Crystal; Space group; Case; Theory; Remark; Result
Cu3Au-type CrPt₃; -; tantalum-for-chromium substitution (TaCr), 1 of 8 replaced; HSE12; doubtful: the run may have ended in a false, metastable or unconverged electronic or spin state; "electronic density of states near the Fermi level (within about 0.4 eV) 0.552 states/eV per atom; spin polarization near EF 25.75 %; total spin moment per cell 24.59 μ_B; maximum local spin moment 3.844 μ_B"
WCr₂BiO₈; Cmmm; neutral chromium monovacancy (VCr), 24-site supercell; r2SCAN; -; "electronic density of states near the Fermi level (within about 0.4 eV) 0.224 states/eV per atom; spin polarization near EF 71.84 %; total spin moment per cell 4.11 μ_B; maximum local spin moment 2.373 μ_B"
HfNi₂Si₂; I4/mmm; lithium-for-silicon substitution (LiSi), 25% Li substitution; r2SCAN; -; electronic density of states near the Fermi level (within about 0.4 eV) 0.610 states/eV per atom
fct CoPt; -; manganese-for-platinum substitution (MnPt), 12.5% Mn substitution; r2SCAN; -; "electronic density of states near the Fermi level (within about 0.4 eV) 0.834 states/eV per atom; spin polarization near EF -62.23 %; total spin moment per cell 22.48 μ_B; maximum local spin moment 3.672 μ_B"
Ag₂BiO₄; I4₁/a; -; LDA; -; electronic density of states near the Fermi level (within about 0.4 eV) 0.488 states/eV per atom
CaZn₃Ga; I4mm; -; HISS; -; electronic density of states near the Fermi level (within about 0.4 eV) 0.325 states/eV per atom
HfTi₄NbN₆; P3m1; -; HSE06; -; electronic density of states near the Fermi level (within about 0.4 eV) 0.323 states/eV per atom
ScCu₆Si₂; P4/mmm; hafnium-for-scandium substitution (HfSc), 1 of 4 replaced; r2SCAN; -; electronic density of states near the Fermi level (within about 0.4 eV) 0.323 states/eV per atom
Sc₃Ni₇P₄; C2/m; manganese-for-nickel substitution (MnNi) (site 2 of 4), 1 of 14 replaced; PBEsol; -; "electronic density of states near the Fermi level (within about 0.4 eV) 0.594 states/eV per atom; spin polarization near EF 0.83 %; total spin moment per cell 2.6 μ_B; maximum local spin moment 2.084 μ_B"
Sc9SbGe6; P-6; close pair; HSE06; -; electronic density of states near the Fermi level (within about 0.4 eV) 0.488 states/eV per atom
Sr3Pt4Al4; I-42m; -; r2SCAN+SOC; -; electronic density of states near the Fermi level (within about 0.4 eV) 0.410 states/eV per atom
Hf3Ti4C7; R-3m; -; BEEF-vdW; -; electronic density of states near the Fermi level (within about 0.4 eV) 0.165 states/eV per atom
TaCuGa₂; P4/mmm; mercury-for-gallium substitution (HgGa), 1 of 16 replaced; optPBE-vdW; -; electronic density of states near the Fermi level (within about 0.4 eV) 0.247 states/eV per atom
CaRuBi2O8; P2/m; neutral Ca-on-Bi antisite, 24-atom cell; HSE06; -; electronic density of states near the Fermi level (within about 0.4 eV) 0.145 states/eV per atom
FrPtF₆; R3̄m; -; mBEEF; -; electronic density of states near the Fermi level (within about 0.4 eV) 0.980 states/eV per atom
Mg₃Zr₂Ga₃; Pmmm; silver-for-magnesium substitution (AgMg) (site 1 of 3), 1 of 12 replaced; r2SCAN-L; -; electronic density of states near the Fermi level (within about 0.4 eV) 0.347 states/eV per atom
SrPdSb; P63/mmc; (11-20) surface, 9.0 Å film; HSE06; -; electronic density of states near the Fermi level (within about 0.4 eV) 0.533 states/eV per atom
Ti7MoC4; R3m; -; r2SCAN+SOC; -; electronic density of states near the Fermi level (within about 0.4 eV) 0.619 states/eV per atom
Pd₆AgBi; P4/mmm; neutral bismuth monovacancy (VBi), 32-site supercell; PBEsol; -; electronic density of states near the Fermi level (within about 0.4 eV) 0.910 states/eV per atom
BaAu₂AlSn; P4/nmm; -; PBEsol; doubtful: it relaxed to a cell whose proportions differ from the given one's by over 8%; electronic density of states near the Fermi level (within about 0.4 eV) 0.487 states/eV per atom
Sr₄BiP₂; I4̄2d; europium-for-strontium substitution (EuSr), 1 of 16 replaced; PBEsol; -; "electronic density of states near the Fermi level (within about 0.4 eV) 0.860 states/eV per atom; spin polarization near EF 24.58 %; total spin moment per cell 6.01 μ_B; maximum local spin moment 6.586 μ_B"
Pd₁₃Tl₉; P3̄m1; neutral palladium self-interstitial (Pdᵢ), 44-site supercell; r2SCAN; -; electronic density of states near the Fermi level (within about 0.4 eV) 0.351 states/eV per atom
Ti₆PdSb₂; P31m; neutral antimony monovacancy (VSb), 27-site supercell; r2SCAN-L; -; electronic density of states near the Fermi level (within about 0.4 eV) 1.155 states/eV per atom
Ba3Ag7In2; R-3m; -; r2SCAN; -; "electronic density of states near the Fermi level (within about 0.4 eV) 0.478 states/eV per atom; Voigt–Reuss–Hill shear modulus 11.74 GPa; VRH Young's modulus 32.01 GPa; polycrystalline Poisson's ratio ν (Hill average) 0.363; longitudinal sound velocity vl (polycrystalline) 2.694 km/s; transverse acoustic velocity vT in polycrystalline form 1.250 km/s"
Co₅NiAg₂; Cm; neutral cobalt monovacancy (VCo) (site 1 of 5), 24-site supercell; HSE06; -; "electronic density of states near the Fermi level (within about 0.4 eV) 0.265 states/eV per atom; spin polarization near EF -19.57 %; total spin moment per cell 30.65 μ_B; maximum local spin moment 2.167 μ_B"
HfTiGaC; P3̄m1; germanium-for-carbon substitution (GeC) (next to 6 Ti), 1 of 8 replaced; rev-vdW-DF2; -; electronic density of states near the Fermi level (within about 0.4 eV) 0.398 states/eV per atom
La₂RhSi₃; P6/mmm; -; N12; -; electronic density of states near the Fermi level (within about 0.4 eV) 0.454 states/eV per atom
Au3Ag; Pmm2; -; WC; -; electronic density of states near the Fermi level (within about 0.4 eV) 0.271 states/eV per atom
Y₇Sc₇Te₂Se₁₂; R3; dopants far apart; r2SCAN; -; electronic density of states near the Fermi level (within about 0.4 eV) 0.568 states/eV per atom
Ti₃TaRu₂; P4/mmm; neutral tantalum on the ruthenium site (TaRu), 24-site supercell; OFR2; -; electronic density of states near the Fermi level (within about 0.4 eV) 0.830 states/eV per atom
Ti2MoSb; P4/mmm; Ta substituting for Ti, 1 in 16; HSE06; -; electronic density of states near the Fermi level (within about 0.4 eV) 0.474 states/eV per atom
Ti₂Al₅; I4/mmm; -; r2SCAN; -; electronic density of states near the Fermi level (within about 0.4 eV) 0.650 states/eV per atom